Q: What does DFT (r2SCAN) give for Pd7CuP2 [I4/mmm]?
A: The absorption of a small sphere in water (400 to 700 nm) is 18 μm²/μm³ and the absorption of a small sphere in water (700 to 1350 nm) is 5.9 μm²/μm³.

Task: estimate the DFT (r2SCAN) result for orthorhombic Sr2Ir2Al [Immm, orthorhombic].
Answer: absorption of a small sphere in water (400 to 700 nm) 16 μm²/μm³ and absorption of a small sphere in water (700 to 1350 nm) 6.3 μm²/μm³

Q: What does DFT (r2SCAN) give for orthorhombic ordered NiGe0.5Si0.5 [Pmn21, orthorhombic]?
A: The absorption of a small sphere in water (400 to 700 nm) is 14 μm²/μm³ and the absorption of a small sphere in water (700 to 1350 nm) is 6.4 μm²/μm³.

Q: What does DFT (r2SCAN) give for tetragonal SrLaB12 [P4/mmm, tetragonal]?
A: The absorption of a small sphere in water (400 to 700 nm) is 6.4 μm²/μm³ and the absorption of a small sphere in water (700 to 1350 nm) is 20 μm²/μm³.

Task: estimate the DFT (r2SCAN) result for monoclinic CaRhGe [P21/c, monoclinic].
Answer: absorption of a small sphere in water (400 to 700 nm) 18 μm²/μm³ and absorption of a small sphere in water (700 to 1350 nm) 6.4 μm²/μm³

Q: What does DFT (r2SCAN) give for rhombohedral HfVMn4 [R3m, rhombohedral]?
A: The absorption of a small sphere in water (400 to 700 nm) is 12 μm²/μm³ and the absorption of a small sphere in water (700 to 1350 nm) is 4.4 μm²/μm³.

Q: What does DFT (r2SCAN) give for hexagonal Sc3IrGa3Sn2 [P-62m, hexagonal]?
A: The absorption of a small sphere in water (400 to 700 nm) is 9.0 μm²/μm³ and the absorption of a small sphere in water (700 to 1350 nm) is 3.1 μm²/μm³.

Task: estimate the r2SCAN+rVV10 result for monoclinic Tl2Po5 [C2/m, monoclinic].
Answer: absorption of a small sphere in water (400 to 700 nm) 17 μm²/μm³ and absorption of a small sphere in water (700 to 1350 nm) 3.8 μm²/μm³

Task: estimate the DFT (r2SCAN) result for tetragonal Y3MgAg4 [P4/mmm, tetragonal].
Answer: absorption of a small sphere in water (400 to 700 nm) 32 μm²/μm³ and absorption of a small sphere in water (700 to 1350 nm) 5.9 μm²/μm³

Q: What does DFT (r2SCAN) give for tetragonal HfPd5Zn [P4/mmm, tetragonal]?
A: The absorption of a small sphere in water (400 to 700 nm) is 8.1 μm²/μm³ and the absorption of a small sphere in water (700 to 1350 nm) is 6.7 μm²/μm³.

Q: What does DFT (r2SCAN) give for tetragonal SrMgGaGe2 [I-4m2, tetragonal]?
A: The absorption of a small sphere in water (400 to 700 nm) is 9.7 μm²/μm³ and the absorption of a small sphere in water (700 to 1350 nm) is 6.0 μm²/μm³.

Task: estimate the DFT (r2SCAN) result for tetragonal ScV2 [I4/mmm, tetragonal].
Answer: absorption of a small sphere in water (400 to 700 nm) 10 μm²/μm³ and absorption of a small sphere in water (700 to 1350 nm) 4.8 μm²/μm³

Q: What does DFT (r2SCAN) give for SrPt5P2 [Immm]?
A: The absorption of a small sphere in water (400 to 700 nm) is 18 μm²/μm³ and the absorption of a small sphere in water (700 to 1350 nm) is 7.3 μm²/μm³.

Task: estimate the DFT (r2SCAN) result for tetragonal Zr2Si [I4/mcm, tetragonal].
Answer: absorption of a small sphere in water (400 to 700 nm) 14 μm²/μm³ and absorption of a small sphere in water (700 to 1350 nm) 4.8 μm²/μm³

Q: What does DFT (r2SCAN) give for orthorhombic Ti2InB2 [Cmmm, orthorhombic]?
A: The absorption of a small sphere in water (400 to 700 nm) is 13 μm²/μm³ and the absorption of a small sphere in water (700 to 1350 nm) is 5.2 μm²/μm³.

Q: What does DFT (r2SCAN) give for cubic MoMn2 [Fd-3m, cubic]?
A: The absorption of a small sphere in water (400 to 700 nm) is 8.9 μm²/μm³ and the absorption of a small sphere in water (700 to 1350 nm) is 3.1 μm²/μm³.

Task: estimate the DFT (r2SCAN) result for tetragonal YRh2Ge [I4/mmm, tetragonal].
Answer: absorption of a small sphere in water (400 to 700 nm) 13 μm²/μm³ and absorption of a small sphere in water (700 to 1350 nm) 4.4 μm²/μm³

Task: estimate the DFT (r2SCAN) result for orthorhombic La3Ni2Rh2Ge4 [Immm, orthorhombic].
Answer: absorption of a small sphere in water (400 to 700 nm) 17 μm²/μm³ and absorption of a small sphere in water (700 to 1350 nm) 6.4 μm²/μm³

Q: What does DFT (r2SCAN) give for Ca2PdSn [Amm2]?
A: The absorption of a small sphere in water (400 to 700 nm) is 25 μm²/μm³ and the absorption of a small sphere in water (700 to 1350 nm) is 6.2 μm²/μm³.

Task: estimate the DFT (r2SCAN) result for cubic Cr4RuRh [F-43m, cubic].
Answer: absorption of a small sphere in water (400 to 700 nm) 7.1 μm²/μm³ and absorption of a small sphere in water (700 to 1350 nm) 2.7 μm²/μm³

Task: estimate the DFT (r2SCAN) result for SrPd3AgIn [P-6m2].
Answer: absorption of a small sphere in water (400 to 700 nm) 22 μm²/μm³ and absorption of a small sphere in water (700 to 1350 nm) 5.7 μm²/μm³

Task: estimate the DFT (r2SCAN) result for cubic CuInBi [F-43m, cubic].
Answer: absorption of a small sphere in water (400 to 700 nm) 16 μm²/μm³ and absorption of a small sphere in water (700 to 1350 nm) 2.6 μm²/μm³

Task: estimate the DFT (r2SCAN) result for YbZnPb [P63mc].
Answer: absorption of a small sphere in water (400 to 700 nm) 9.1 μm²/μm³ and absorption of a small sphere in water (700 to 1350 nm) 3.9 μm²/μm³

Task: estimate the DFT (r2SCAN) result for orthorhombic Mg2GaSn2 [Cmc21, orthorhombic].
Answer: absorption of a small sphere in water (400 to 700 nm) 6.5 μm²/μm³ and absorption of a small sphere in water (700 to 1350 nm) 1.8 μm²/μm³

Q: What does DFT (r2SCAN) give for monoclinic TiPd8In2 [C2/m, monoclinic]?
A: The absorption of a small sphere in water (400 to 700 nm) is 13 μm²/μm³ and the absorption of a small sphere in water (700 to 1350 nm) is 3.8 μm²/μm³.

Task: estimate the DFT (r2SCAN) result for trigonal BaSrPtAu [P3m1, trigonal].
Answer: absorption of a small sphere in water (400 to 700 nm) 25 μm²/μm³ and absorption of a small sphere in water (700 to 1350 nm) 9.4 μm²/μm³

Task: estimate the DFT (r2SCAN) result for cubic ordered Zr0.5Ti0.5Cr2 [F-43m, cubic].
Answer: absorption of a small sphere in water (400 to 700 nm) 11 μm²/μm³ and absorption of a small sphere in water (700 to 1350 nm) 3.2 μm²/μm³

Q: What does DFT (r2SCAN) give for LaCu2GaSi [I4mm]?
A: The absorption of a small sphere in water (400 to 700 nm) is 18 μm²/μm³ and the absorption of a small sphere in water (700 to 1350 nm) is 7.5 μm²/μm³.

Task: estimate the DFT (r2SCAN) result for tetragonal Sr2Pd3ZnGa4 [P-4m2, tetragonal].
Answer: absorption of a small sphere in water (400 to 700 nm) 30 μm²/μm³ and absorption of a small sphere in water (700 to 1350 nm) 4.0 μm²/μm³

Q: What does DFT (r2SCAN) give for trigonal BaAlV2O8 [P-3m1, trigonal]?
A: The absorption of a small sphere in water (400 to 700 nm) is 1.2 μm²/μm³ and the absorption of a small sphere in water (700 to 1350 nm) is 2.2 μm²/μm³.

Q: What does DFT (r2SCAN) give for monoclinic Ta4W5Mo4 [C2/m, monoclinic]?
A: The absorption of a small sphere in water (400 to 700 nm) is 11 μm²/μm³ and the absorption of a small sphere in water (700 to 1350 nm) is 4.1 μm²/μm³.

Q: What does DFT (r2SCAN) give for trigonal Y2Ir12Si7 [P-3, trigonal]?
A: The absorption of a small sphere in water (400 to 700 nm) is 12 μm²/μm³ and the absorption of a small sphere in water (700 to 1350 nm) is 3.6 μm²/μm³.